vdW-DF run on Ta2NbN3 (space group Amm2) finished: mean density of states in a window of roughly ±0.4 eV centred on E_F = 0.103 states/eV per atom